{"formula": "molybdenum (Mo)", "sg": "No. 229", "case": "freestanding (100) thin film (t = 1.1 nm), 7 atomic layers, with 10.1 H atoms/nm² adsorbed in an ordered layer on the top face", "xc": "PBEsol on rescaled r2SCAN geometries", "density of states at the Fermi level (per atom of the conductor) [states/(eV atom)]": 0.885}
{"formula": "dipalladium silicide (Pd2Si)", "sg": "No. 189", "case": "freestanding (10-10) thin film (t = 1.12 nm), 14 atomic layers, both faces Pd-terminated and cut 0.34 Å above the next Si layer", "xc": "RPBE on rescaled r2SCAN geometries", "density of states at the Fermi level [states/(eV atom)]": 0.273}